ωB97M-V/SMD//B3LYP-D4 predicts that the fourth transition state in the aqueous cleavage of the B-O bond of B(OH)F-OSi(OH)3 (a cluster model of borosilicate glass) by water (3 further explicit waters, in pure water, associative path; at this point: B-O breaks) has a B-O Wiberg bond order (bond to the leaving group) of 0.32, an intrinsic atomic orbital charge on the central B of 0.99 e and an intrinsic atomic orbital charge on the leaving O of -0.83 e. r2SCAN-D4//ωB97X-D3(BJ) gives the gas-phase dissociative ionization e⁻ + tBuOH → tBu⁺ + OH + 2 e⁻ (parent molecule: tert-butanol) a thermochemical threshold energy at 0 K of 10.50 eV.